{"compound": "polar orthorhombic ZrO2 with Ti substituting for 6.25% of the cations", "system": "(001) film, -2% biaxial strain, Zr30Ti2O64 SQS cell, homogeneous polarization switching via the tetragonal phase", "method": "HSE06 on r²SCAN+rVV10 geometries", "remark": "not checked against measurements", "energy barrier to polarisation reversal, ΔEb [meV per formula unit]": 40.8}
{"compound": "arsenic-substituted GaN in the wurtzite structure at an anion-site concentration of 8.33%", "system": "Ga48N44As4 cell relaxed to zero stress, spatially uniform P reversal passing through the layered hexagonal configuration", "method": "r²SCAN", "remark": "not checked against measurements", "energy barrier to polarisation reversal, ΔEb [meV per formula unit]": 533.9, "energy of the switched state relative to the initial state, with the dopant sites unchanged [meV per formula unit]": 0.0, "spontaneous polarisation along c, taken as half the switched charge [μC/cm2]": 127.3}
{"compound": "wurtzite-type Al0.83Sc0.17N with indium substituted on 4.17% of the cation sites", "system": "stress-free, one Al38Sc8In2N48 SQS, homogeneous ferroelectric reversal along the path through the layered-hexagonal nonpolar reference", "method": "HSE06 on r²SCAN+rVV10 geometries", "remark": "not checked against measurements", "energy barrier to polarisation reversal, ΔEb [meV per formula unit]": 175.3}
{"compound": "o-ZrO2 (Pca2₁, polar)", "system": "(111) thin film, +3% biaxial misfit strain, collective polarization reversal passing through the tetragonal structure", "method": "r²SCAN+rVV10", "remark": "not checked against measurements; the tetragonal structure is no minimum here, so the path may pass by others", "energy barrier to polarisation reversal, ΔEb [meV per formula unit]": 16.2, "spontaneous polarisation along c, taken as half the switched charge [μC/cm2]": 42.5, "out-of-plane Ps [μC/cm2]": 23.9}
{"compound": "GaN (wurtzite), Li content 2.08% and Zr content 4.17% of cation sites", "system": "stress-free, one Ga45Zr2LiN48 SQS, homogeneous ferroelectric reversal along the path through the layered-hexagonal nonpolar reference", "method": "PBEsol", "remark": "not checked against measurements", "energy barrier to polarisation reversal, ΔEb [meV per formula unit]": 390.1, "energy of the switched state relative to the initial state, with the dopant sites unchanged [meV per formula unit]": -1.1, "spontaneous polarisation along c, taken as half the switched charge [μC/cm2]": 131.1}
{"compound": "o-Hf0.5Zr0.5O2 (Pca2₁, polar)", "system": "ε = +1% (biaxial), (111) film, Hf16Zr16O64 SQS supercell, uniform P reversal, spacer and polar layers trading places", "method": "r²SCAN", "remark": "not checked against measurements; another path to the same state is lower", "energy barrier to polarisation reversal, ΔEb [meV per formula unit]": 61.2}
{"compound": "charge-compensated La/Ce co-doped polar orthorhombic HfO2 (Pca2_1) with La on 6.25% and Ce on 3.12% of cation sites and vacancies on 1.56% of O sites", "system": "0 GPa, one Hf29La2CeO63 quasirandom supercell, lowest of the unconstrained ferroelectric switching paths found, 32 formula units", "method": "HSE06 on r²SCAN+rVV10 geometries", "remark": "not checked against measurements; the saddle is unconfirmed", "energy barrier to polarisation reversal, ΔEb [meV per formula unit]": 32.4}
{"compound": "o-HfO2 (Pca2₁, polar)", "system": "(111) film at -1% in-plane biaxial strain, single-domain switching, polar and nonpolar (spacer) layers trading places", "method": "r²SCAN", "remark": "not checked against measurements; another path to the same state is lower", "energy barrier to polarisation reversal, ΔEb [meV per formula unit]": 71.9}